[r2SCAN+rVV10] single W adatom on Mo(110) with 0.25 ML Pt substituted into the top layer (remark: the added element's arrangement is assumed): closest Mo separation at the diffusion saddle point (lowest-barrier hop) = 2.25 Å, perpendicular height at the transition state for the most favourable hop, referenced to the clean surface's highest atom = 1.76 Å, q_Bader at the saddle point of the easiest hop = 0.13 e, abs(μ_spin) on the adatom (Hirshfeld, easiest-hop saddle) = 0.00 Bohr magnetons